binary-encounter-Bethe (BEB) theory on Hartree-Fock orbitals with an ωB97M-V threshold gives gaseous Sn(hmds) (name: (bis(trimethylsilyl)amido)tin) (remark: this method missed its lab check) a peak total electron-impact ionization cross section of 29.8 Å². r²SCAN predicts that Zn diffusion along the [1-210] symmetric tilt boundary with a (10-12) boundary plane in hcp Ru (remark: this method missed its lab check; may depend on the cell's width) has a migration barrier of the Zn interstitial or interstitialcy (along [1-210]) of 0.69 eV and a migration barrier of the Zn interstitial or interstitialcy (along [10-1-1]) of 1.51 eV. GGA-PBEsol gives CdS in P63mc, hexagonal (wurtzite, (0001)[1-100] shear, all other stress components relaxed) (remark: not checked against measurements) an engineering shear strain at the peak stress of 28 %. ωB97M-V/SMD//B3LYP-D4 with no outer waters gives the aqueous [Ce(C2H3O2)(OH)(H2O)6]²⁺ ion (tricapped trigonal prismatic, singlet, ligand bound by 2 carboxyl O; ligand, in any protonation state: acetate) an intrinsic atomic orbital charge on Ce of 1.40 e, an intrinsic atomic orbital charge on the acetate ligand of -0.42 e, a mean intrinsic atomic orbital charge per water ligand of 0.20 e, an intrinsic atomic orbital charge on the hydroxide ligand of -0.18 e and an intrinsic atomic orbital charge on the most positive H of 0.434 e. r2SCAN + harmonic transition-state theory predicts that interstitial P (P_i) diffusion in Ti2N in P42/mnm, tetragonal (parallel to [001], the direction of highest diffusivity, in 1 bar PH3 + 1 bar H2, treated as a dilute solid solution with no compound phases, at equilibrium P replaces one N and pushes it off its site) (remark: not checked against measurements; the lowest interstitial has a host atom off its site, which may take a high barrier to reach; in the undisturbed crystal it would dissolve less, bind to vacancies more strongly and perhaps move faster; one saddle of the network is mostly a move of host atoms, with an assumed prefactor; a lower path may have been missed; reaching this path from the most stable site may cost more; beyond the dilute limit, so only a formal value) has a log10 of the permeability in atoms/(m s) (800 °C) of 16.2. PBEsol ΔSCF on HSE06 geometries gives a Ga atom (bonded to 2 O at 1.84 to 1.85 Å and 2 As at 2.42 to 2.46 Å; 1.9 Å from the defect's centre; 0.9 Å into the In0.5Ga0.5As from the interface) at an O vacancy (charge +2; at the interface) in a stack of Al2O3-covered, cation-terminated In0.5Ga0.5As(001) (remark: atoms' shifts narrowly missed their lab check; one small model of the interface; the alloy is an ordered stand-in) a core-level Ga 2p binding-energy shift (relative to the same atom without the defect) of 0.37 eV, an initial-state part of the Ga 2p shift (relative to the same atom without the defect) of 0.40 eV and a final-state (screening) part of the Ga 2p shift (relative to the same atom without the defect) of -0.03 eV. r²SCAN gives an In atom (bonded to 5 O at 2.06 to 2.26 Å) in a-InGaZnO (In:Ga:Zn = 10:1:1) (undefected host, quenched structure no. 7) (remark: such values missed their lab check, which had only other elements; a learned potential made the glass; the sign means little, as η is near 1) a quadrupole coupling C_Q of ¹¹⁵In of 206 MHz and a field-gradient asymmetry η of 0.98. DD-PBE0 on HSE06 geometries predicts that a Se–vacancy defect pair (Se_P–V_In) in zinc-blende InP in F-43m, cubic (Q = -1, S = 1/2, point group ~Cs) has a net spin on all the In atoms of 0.04 electrons, a net spin on all the P atoms of 0.95 electrons and a net spin on all the Se atoms of 0.01 electrons. r²SCAN predicts that one boron atom introduced into the amorphous Ta36Si14N50 structure (in one cell, at the highest saddle of the easiest endless path, with nearby atoms N 1.42, Si 1.94, Si 2.14, Ta 2.51, Ta 2.96 Å away) (remark: a learned potential made the glass; no mode is imaginary here, as the unstable one also moves the host) has a vibrational frequency of B in the fixed host (lowest of three modes) of 217 cm⁻¹, a vibrational frequency of B in the fixed host (middle of three modes) of 438 cm⁻¹ and a vibrational frequency of B in the fixed host (highest of three modes) of 962 cm⁻¹. PBEsol on r2SCAN geometries gives an excess Mg atom in non-crystalline CaMgSi2O6 (total cell charge 0, mean over cells of the lowest-energy site) (remark: not checked against measurements; a learned potential made the glass) a solution energy (against bulk Mg) of -0.36 eV and a solution energy (against a free Mg atom) of -2.08 eV. HSE gives a C–Zr defect pair (C_N–Zr_Al) in wurtzite AlN in P63mc, hexagonal (charge +1, spin 1/2, about C3v symmetry, nucleus: Zr with 3 N at 2.04 Å and 1 C at 2.10 Å, part of the defect, 2.1 Å from the atom with the most spin) (remark: the isotropic part is numerically unsure by about 3 MHz; the isotropic part lacks core polarization) an isotropic ⁹¹Zr hyperfine coupling a of -319 MHz. rev-vdW-DF2 gives an ordered monolayer of the sulfonic acid C6H6O3S (R-SO3H → RSO3* + H*, R = phenyl, H* on a surface anion) on bare tetragonal SrTiO3(001), TiO2-ended (4.95 molecules per nm², 3 per cell) (remark: this kind of calculation missed its lab check; such changes were mostly too negative) a change in work function on coating (the step in the vacuum level, with no band bending) of -0.92 eV. RPBE//rev-vdW-DF2 predicts that SiH3CH3* → SiH2CH3* + H* on C-precovered, Si-terminated Mo3Si(110) (11.1 C/nm²) (periodic surface cell of 1.35 square nanometres) (remark: not checked against measurements; the surface itself rearranges; the layer rearranges into a lower form than its reference; an adsorbed state may be short-lived; it may split as it lands; the layer has a lower arrangement that the search missed; may include a further rebuilding of the surface) has a reaction energy (each species adsorbed separately) of -0.71 eV. optB86b-vdW on r2SCAN geometries predicts that a Ru atom occupying an Al lattice site in ScAl in Pm-3m, cubic (chemical-potential range limited by precipitation of the pure elements or by vacancies forming spontaneously, without other compounds as competing phases) (remark: not checked against measurements) has a solution energy (Sc-rich, Ru from bulk Ru) of -1.56 eV and a solution energy (Al-rich, Ru from bulk Ru) of -0.61 eV. PBE0-D3(BJ)/SMD//B3LYP-D4 with no outer waters predicts that the displacement of one H2O from [Co(H2O)6]²⁺(aq) by C8H4O4²⁻(aq) to form [Co(C8H4O4)(H2O)5](aq) (ligand, in any protonation state: phthalate) (remark: the same calculation in ωB97M-V/SMD missed its lab check; the method's mean absolute error on like measurements is 10.0 log units) has a log10 of the binding constant at 25 °C of 12.4. HSE06 on r2SCAN geometries gives an O atom (bonded to 1 In and 2 Ga; 3.34 Å from the defect) at interstitial H (charge +1; as a hydroxyl; nearest metals Ga at 2.4 Å, Ga at 2.7 Å, Ga at 2.7 Å, Ga at 3.4 Å and In at 3.5 Å) in a-InGaZnO (In:Ga:Zn = 2:3:1) (remark: such values missed their lab check; a learned potential made the glass) a quadrupole coupling C_Q of ¹⁷O of 6.15 MHz. DD-r2SCAN predicts that a C atom occupying a La lattice site in A-La2O3 (μ_tot(q = +2) = 1 μB, μ_tot(q = +1) = 0 μB) (remark: the same atoms are lower as another defect; such values missed their lab check) has a vertical emission energy if radiative (electron capture at charge +2) of 3.46 eV. r2SCAN+rVV10 gives rocksalt Al0.67Sc0.33N co-doped with 4.17% Zn on the cation sublattice and 4.17% O on the anion sublattice (unstressed, disorder represented by a single Al30Sc16Zn2N46O2 quasirandom cell) (remark: this method missed its lab check) an energy relative to the wurtzite phase of 119.2 meV per formula unit. HSE gives an Al vacancy near the interface of Al2O3 on Al0.25Ga0.75N(0001) (6.0 Å into the Al0.25Ga0.75N from interface 1, the Ga face, (0001), of Al0.25Ga0.75N against Al2O3, at a site bonded to 4 N) (remark: one site in one model; the defect moves or rebonds away from this site; this method missed its lab check) an isotropic N-14 hyperfine coupling of the atom with the most spin (charge state +2) of 54.8 MHz. r2SCAN-D4/SMD//B3LYP-D4 predicts that the wet chemical oxidation of the Ge-Se bond in GeSe (cluster model GeH2(OH)-SeGeH3) by aqueous Br2 (stepwise oxidative pathway, 1 M etchant, 3 added explicit waters) (remark: this method missed its lab check; no saddle was found, so a constrained structure stands in for it) has a Gibbs energy of the second transition state relative to the separated reactants (Ge-O forms, Ge-Se breaks and Br-Br breaks, 25 °C) of -25.0 kJ/mol. rev-vdW-DF2 gives an ordered monolayer of the phosphonic acid C6H6F9O3P (R-PO(OH)2 → RPO3H* + H*, R = 1H,1H,2H,2H-perfluorohexyl, H* on a surface anion) on uncovered (10-10) surface of hexagonal wurtzite-type ZnO (remark: not checked against measurements; a small difference, which magnifies errors) a reaction energy per added molecule (on going from 1.99 to 2.39 per nm², negative if favourable) of -3.8 eV and a reaction energy per added molecule (on going from 2.39 to 2.98 per nm², negative if favourable) of -4.0 eV. r²SCAN predicts that an O atom (bonded to 4 Zn; 3.29 Å from the defect) at an O vacancy holding one H (charge +1; as H on metal; the missing O was bonded to 1 In and 2 Zn; nearest metals Zn at 1.7 Å, Zn at 1.7 Å, Zn at 2.8 Å, In at 3.0 Å and In at 3.3 Å) in a-InGaZnO (In:Ga:Zn = 1:1:4) (remark: not checked against measurements; a learned potential made the glass; includes a lasting rearrangement of the glass; without the cell's charged background, about 0.2 eV higher per unit of positive charge; with the core hole its sign may differ) has an initial-state O 1s binding-energy shift (relative to its element's mean in the defect-free film) of -0.54 eV and an initial-state O 1s binding-energy shift (relative to the same atom without the defect) of -0.18 eV. binary-encounter-Bethe (BEB) theory on Hartree-Fock orbitals with an ωB97M-V threshold gives gaseous Sn(SiH3)3 (name: tris(silyl)tin) (remark: this method missed its lab check) a peak total electron-impact ionization cross section of 17.8 Å². transition-state theory on r2SCAN+rVV10 gives the reaction H* + H* → H2(g) (recombinative desorption) at the two atoms of the upper terrace's last dimer (Si-H and Ge-H) on Si(001)-(2×1):H with rebonded SB steps (4.73 nm² simulation cell) (remark: this method missed its lab check on barriers) a log10 of the rate constant of crossing the barrier in s⁻¹ (400 °C) of -2.5, a log10 of the rate constant of crossing the barrier in s⁻¹ (600 °C) of 1.2, a log10 of the rate constant of crossing the barrier in s⁻¹ (800 °C) of 3.5 and a log10 of the rate constant of crossing the barrier in s⁻¹ (1000 °C) of 5.1. PBE0-D3(BJ)//ωB97X-D3(BJ) predicts that fragmentation of the vapor-phase tetrahydrofuran adduct MoO2Cl2·THF on electron capture into a neutral oxygen atom and [MoOCl2·THF]⁻ (a cluster of weakly bound fragments) (thf: tetrahydrofuran) (remark: not checked against measurements) has a thermochemical threshold energy at 0 K of 4.10 eV. r2SCAN+rVV10 gives the etch step (*O)SiF3 + HF(g) → *OH + SiF4(g) (HF breaking the last Si-O back bond, with a neighbouring group of the surface as the proton's relay; once the site has reacted with 2 HF) on a-SiO2 slab carrying 1.4 free OH per nm² of surface (reacting Si initially has nearest neighbors F at 1.56, 1.57 and 1.58 Å and O at 1.59 Å and loses its bond to the one at 1.59 Å, 1.45 nm² cell) (remark: one patch of a glass that a learned potential made; one site of one small amorphous model; the surface is metastable, as it has a lower form) a change in the cell's outward dipole (after the step, with any gaseous product gone, from the surface before the step) of 0.41 e Å. r²SCAN gives a Na atom occupying a Ga lattice site in wurtzite GaN (charge 0, Cs but nearly C3v symmetry, local vibrational mode: the highest of 4, mainly a stretch of N-Na, in a phonon gap) a share of the mode's kinetic energy (on an N 2.19 Å from the defect's Na) of 0.66 and a share of the mode's kinetic energy (on the defect's Na) of 0.16. RPBE on rescaled r2SCAN geometries gives interstitial F in PtAl2 in Fm-3m, cubic (most stable site, F next to 2 Al, host Pt displaced off the lattice sites, F taken from HF with release of H2) (remark: not checked against measurements; the lowest interstitial has a host atom off its site, which may take a high barrier to reach; in the undisturbed crystal it would dissolve less, bind to vacancies more strongly and perhaps move faster) a solution energy (without zero-point energy) of 0.86 eV and a solution energy (with zero-point energy from r2SCAN) of 0.80 eV. LAK on r2SCAN+rVV10 geometries predicts that Re-doped HfS2 (P3̅m1), 4.17% Re_Hf, 6.2×10²⁰ cm⁻³ (layered bulk crystal, periodic neutral dopants, pristine r2SCAN+rVV10 cell, no SOC) (remark: not checked against measurements) has a mean energy of the majority-spin Re d level in the valence band (above the valence band edge) of -0.22 eV, a bottom of the majority-spin Re d level in the valence band (above the valence band edge) of -0.36 eV, a top of the majority-spin Re d level in the valence band (above the valence band edge) of -0.10 eV, a filling of the majority-spin Re d level in the valence band of 100 % and a share on Re of the majority-spin Re d level in the valence band of 38 %. r2SCAN+rVV10 gives the ligand transfer O* + CCl4 → O-CCl3* + Cl*, which hands Cl to a top Ni atom (originally bonded to 5 O) on bare (100) facet of NiO (in-plane supercell area: 1.38 nm2) (remark: other bonds change too) a zero-point correction to the reaction energy (from the separated reactants to the product) of 0.03 eV. HSE06 ΔSCF on r2SCAN geometries gives a C–C defect pair (C_O–C_O) in monoclinic ZrO2 (charge 0, on the O site with 4 Zr at 2.15 to 2.27 Å and the O site with 3 Zr at 2.05 to 2.16 Å, atom: C with 1 C at 1.37 Å and 3 Zr at 2.19 to 2.42 Å, part of the defect) (remark: such values missed their lab check) a core-level C 1s binding-energy shift (relative to interstitial C at charge +4) of -9.46 eV. r2SCAN+rVV10 predicts that the reaction Si2Cl6(g) → Si2Cl5* + Cl* (dissociative adsorption) at the two atoms of one dimer (bare Ge and bare Ge) on otherwise hydrogen-covered germanium (001)-(2×1) surface (2.56 nm² simulation cell) has a Si-Ge distance at the transition state (a bond that the reaction forms) of 2.88 Å, a Cl-Ge distance at the transition state (a bond that the reaction forms) of 4.41 Å, a Si-Cl distance at the transition state (a bond that the reaction breaks) of 2.08 Å and a lower bound on the transition state's imaginary frequency of 51 cm-1.